Computed values

r²SCAN gives WReB₄ [P6̄m2, No. 187] a volume of 9 Å³/atom.